Calculated properties

Calculations on N8 Nb5 Ta3 (P3m1) ((0001) biaxial strain, ε = -0.8%) with r²SCAN yield a cell length a of 2.924 Å, a c of 23.12 Å, a volumetric mass density of 10.86 g/cm³, a ⟨dNN⟩ of 2.219 Å, a minimum first-shell distance around Ta of 2.215 Å and a largest Ta–ligand distance in the first coordination shell of 2.225 Å.
Calculations on Al3 Ga1 (C2/m) ((001) biaxial strain, ε = -1.5%) with GGA-PBE yield a cell length a of 9.483 Å, a lattice parameter b of 2.892 Å, a c of 4.991 Å, a volumetric mass density of 3.708 g/cm³, a ⟨dNN⟩ of 2.849 Å and a minimum first-shell distance around Al of 2.846 Å.
Calculations on Ge1 Hf1 O8 Sn1 Zr1 (Pm) with GGA-PBEsol yield a cell length a of 4.711 Å, a lattice parameter b of 3.152 Å, a c of 9.441 Å, a volumetric mass density of 6.977 g/cm³, a ⟨dNN⟩ of 1.997 Å and a lattice parameter β (conventional cell) of 90.70 degrees.
Calculations on SnGeSeTe (Pm) (+0.8% uniaxial strain along [010]) with rev-vdW-DF2 yield a cell length a of 4.576 Å, a lattice parameter b of 4.202 Å, a c of 11.62 Å, a volumetric mass density of 5.913 g/cm³, a ⟨dNN⟩ of 2.732 Å and a minimum first-shell distance around Te of 2.752 Å.